DFT results

According to r²SCAN, Ti3Pt2NiSi3 in P3m1 (-1% [11-20] uniaxial strain) has a mean transverse strain of 0.298 %.

At the r²SCAN level, tetragonal YC2 in I4/mmm (-1% uniaxial strain along [110]) shows a mean transverse strain of 0.144 %.

At the GGA-PBEsol level, O3-lithium chromium oxide (+1.6% [0001] uniaxial strain) (remark: not the ground state) shows a mean transverse strain of -0.208 %.

At the GGA-PBEsol level, LiIO3 (lithium iodate) in P63 (+2% [0001] uniaxial strain) shows a mean transverse strain of -0.176 %.